Simulation summary

HSE06 gives CaB2O4 in Cccm a me* of 1.05 mₑ.

PET-OMat-S (machine-learned potential) gives MgCuAgSiSe4 in I-4, no. 82 a formation energy from the elements of -0.51 eV/atom.

r2SCAN predicts that Na2TlInBr4 in P2/m, no. 10 (-1.5% uniaxial deformation along [100]) (remark: without LO-TO splitting) has a highest optical phonon frequency at Γ of 155 cm^-1.

Measurements on CoAl4 (γ) find a formation enthalpy of -161 kJ/mol. RPA@PBEsol gives CoAl4 in R-3m, no. 166 (remark: doubtful: it includes the strain energy of another functional's geometry) a formation energy from the elements of -0.09 eV/atom.

PBEsol gives ordered Ba0.5Ca1.5BeN2 in Amm2, no. 38 a hole effective mass (harmonic mean over directions) of 0.633 mₑ, a VRH shear modulus G of 27.47 GPa, a Hill-averaged Young's modulus of 73.71 GPa, a frequency of the highest optical mode at Γ in the computed cell of 1235 cm^-1, an energy of mixing ΔE_mix (reference states: Ba2BeN2 and Ca2BeN2, both in space group I4/mmm) of 89.17 meV atom⁻¹ and a Poisson's ratio (Hill) of 0.341.

PBEsol predicts that rock-salt SrO in Fm-3m has a frequency of the highest optical mode at Γ in the computed cell of 306.2 cm^-1.

PBEsol predicts that Cs2H2FI3 in Fmm2 has an average volume per atom of 38.0 A^3/atom.

HSE06 predicts that LiZrRhSn in F-43m, no. 216 (biaxial ε∥ = -0.75%, (001) plane) has a calculated direct band gap of 2.367 eV.

PBEsol predicts that Cd5ZnS4Se2 in Pmm2, no. 25 has a lowest zone-center optical phonon frequency (negative if imaginary) of 33.84 cm^-1.

HSE06 predicts that ordered HgS0.5Se0.5 in I-42d, no. 122 has an average volume per atom of 27.6 A^3/atom.

PBEsol gives NbRuIr in P6_3/mmc, no. 194 a formation energy from the elements of -0.32 eV/atom.

MACE-MPA-0 (machine-learned potential) gives VRuAuZn in F-43m, no. 216 (remark: without LO-TO splitting) a highest optical phonon frequency at Γ of 183 cm^-1.

HSE06 predicts that VSi2 in Cmcm, no. 63 (in the unit cell of TiSi2) has a lowest zone-center optical phonon frequency (negative if imaginary) of 128.1 cm^-1.

N12 gives MgV2O6 in C2/m, no. 12 a mean high-frequency relative permittivity of 4.121 and a long-wavelength index of refraction (isotropic average) of 2.030.

r²SCAN-L gives Pt5Ga in P-62m, no. 189 a calculated E_gap of 0.00 eV.

PBEsol+DMFT predicts that CsCo2P2 in I4/mmm (-1.6% uniaxial strain along [001]) has a calculated E_gap of 0.00 eV.